Simulation summary

Calculations on gaseous Ru(allyl)I(CO)3 (name: (allyl)tricarbonyliodoruthenium) with ωB97X-D3(BJ) yield a charge on the Ru atom from Hirshfeld population analysis (HPA) of 0.30 e, a stockholder (Hirshfeld) charge of the coordinated allyl of -0.04 e, a charge on the I atom from Hirshfeld population analysis (HPA) of -0.28 e, a least positive Hirshfeld partial charge among the CO ligands of -0.01 e and a highest q_Hirshfeld among the carbonyl ligands of 0.01 e. With ωB97X-D3(BJ), we obtain for gaseous Ru(Me-amd)⁺ (triplet, cation of: (N,N'-dimethylacetamidinato)ruthenium) a charge on the Ru atom from Hirshfeld population analysis (HPA) of 0.68 e, a Hirshfeld charge on the N,N'-dimethylacetamidinato ligand of 0.32 e, a Hirshfeld spin population on the Ru atom of 1.75 and a Hirshfeld spin population on the N,N'-dimethylacetamidinato ligand of 0.25.